Simulation summary

Compound; Space group; System; Functional; Result
BaHfS4Sr; Cmmm; -; DFT-HSE06; calculated direct band gap 1.518 eV
AlN4Sc2Y; Cm; -; HSEsol; calculated direct band gap 2.383 eV
Al4Ga2N3P3; Cm; (100) in-plane biaxial strain of -1%; mTASK; calculated direct band gap 1.297 eV
AgAlMg2Se4; I-42m; -; DFT-HSE06; "calculated direct band gap 2.925 eV; mh* (harmonic average over directions) 1.510 m0"
HfSn4S4Se6; P3m1; +2% biaxial strain in the (0001) plane; evGW@r²SCAN; "calculated direct band gap 1.926 eV; median optical transition energy 5.567 eV"
C18H12Br4; P-1; (001) in-plane biaxial strain of +1.2%; HSE06+D3; calculated direct band gap 2.238 eV
zirconium orthogermanate; P4/nbm; -; DFT-HSE06; calculated direct band gap 5.469 eV
O8ScSe2Tl; P-3m1; lattice parameters set to ScTlS2O8 values; DFT-HSE06; calculated direct band gap 5.781 eV